Calculated properties

amorphous Al2O3 surface at a coverage of 7.2 F atoms per nm², surface F atom (bonded to Al, and to In of the adsorbate; 0.7 Å below the adsorbate-free surface's top heavy atom) beside intact adsorbed InMe3, coverage 0.90 × 10¹⁴ cm⁻² | PBEsol ΔSCF on r2SCAN+rVV10 geometries (remark: its lab check passed, but had no case like this; one small patch, and a learned potential made the glass; the surface is metastable, as it has a lower form; at best metastable, as a reacted form is lower; a bond of the surface opens) | F 1s core-level binding energy (CLBE, from the surface's pre-adsorption vacuum level, aligned to one measured peak): 691.86 eV